DFT results

compound, system, theory, remark, mean bond length of Rb [Å], shortest bond of Rb [Å], effective coordination number of Rb, largest displacement of Rb from its ideal site [Å], mean bond length of Nb [Å], shortest bond of Nb [Å]
perovskite RbNbO3, "stress-free, space group Amm2", r²SCAN+rVV10, not checked against measurements; the perovskite cell is probably only metastable; one mode may be slightly unstable, 2.878, 2.803, 11.8, 0.12, 1.953, 1.861